First-principles data

* CuGeO$_{3}$ [No. 62]: r²SCAN+U formation energy -1.36 eV/atom
* La2BeSiO6 [Fm-3m], (111) surface: r2SCAN surface energy 0.98 J/m2
* YTlS$_{2}$ [No. 166]: DD-RSH-CAM with spin-orbit coupling theoretical band gap 2.19 eV
* TiAlLa$_{3}$Te$_{7}$ [No. 173]: r²SCAN with independent particles and HSE06's gap electronic permittivity by independent particles 8.96, limiting solar efficiency of a film 30 nm thick 10.0 %, absorption coefficient at 589 nm 1.35 per μm
* Nb$_{4}$MgLi$_{2}$O$_{8}$ [No. 10]: r2SCAN volume 10.3 Å³/atom
* Hf$_{5}$Ca$_{2}$O$_{12}$ [No. 5]: HSE06 theoretical band gap 5.05 eV
* Mg$_{2}$La$_{4}$P$_{3}$S$_{2}$ [No. 164]: r²SCAN+rVV10 bulk modulus 80 GPa
* Bi$_{2}$Li$_{4}$O [No. 65], wavelength: 633, thickness: 10: r2SCAN least plasma energy over polarisations 0.03 eV, ratio of the second-greatest to the greatest of the three principal plasma energies 0.97, reflectance at 633 nm 83 %, plasmonic quality −ε1/ε2 at 633 nm 10.00, lightness L* 86, redness a* 7